Calculated properties

compound, system, functional, remark, result
amorphous InGaZnO_x (In/Ga/Zn molar ratio 2/1/2), "Zn atom (bonded to 4 O; 3.74 Å from the defect) at interstitial H (charge -1; as a hydroxyl; nearest metals Ga at 2.5 Å, Ga at 2.6 Å, Zn at 2.7 Å, Zn at 2.7 Å and Zn at 3.0 Å)", r²SCAN, "not checked against measurements; a learned potential made the glass; it may ionize in a larger cell; metals trap two of the electrons, and in HSE06 such forms are almost never as stable as charge +1; includes a lasting rearrangement of the glass; without the cell's charged background, about 0.2 eV higher per unit of positive charge; with the core hole its sign may differ", initial-state Zn 1s binding-energy shift (relative to its element's mean in the defect-free film) 0.04 eV; initial-state Zn 1s binding-energy shift (relative to the same atom without the defect) -0.43 eV
gas-phase reaction Ti(OMe)4 + NH3 → Ti(NH2)(OMe)3 + MeOH, -, ωB97M-V//PBE0-D3(BJ), not checked against measurements; the saddle lies below the separated products; the barrier from the reactants' complex may be much higher, "activation enthalpy at 298 K (one step, from separated reactants) 51.1 kJ/mol; Gibbs energy of activation at 298 K and 1 bar (one step, from separated reactants) 101 kJ/mol; Gibbs energy of activation at 500 K and 1 bar (one step, from separated reactants) 132 kJ/mol; Gibbs energy of activation at 700 K and 1 bar (one step, from separated reactants) 162 kJ/mol"
CH3C(O)CHCCH2 adsorbed on Sc/Si-terminated ScSi(010) (axes c < a < b), -, detailed balance with unit sticking on rev-vdW-DF2, this method missed its lab check on binding energies; the program warned about an electronic state, log10 of the desorption rate constant in s⁻¹ (200 °C) -19.9; log10 of the desorption rate constant in s⁻¹ (300 °C) -13.1; log10 of the desorption rate constant in s⁻¹ (400 °C) -8.3
substitutional defect W_S in an unsupported 2H-MoS2 sheet one monolayer thick, -, HSE, -, most stable charge with Fermi level in mid gap 0.00 e; highest stable charge 1 e; lowest stable charge -1 e